First-principles data

low-density amorphous InGaZnO4 (4.75 g/cm³), O atom (bonded to 4 Zn; 3.74 Å from the defect) at an O vacancy (charge +2; the missing O was bonded to 1 In and 3 Zn; nearest metals In at 2.0 Å, Zn at 2.0 Å, Zn at 2.3 Å, Zn at 3.1 Å and Zn at 3.2 Å) / HSE06 on r²SCAN geometries (remark: such values missed their lab check; a learned potential made the glass) / ¹⁷O quadrupolar coupling constant C_Q -2.18 MHz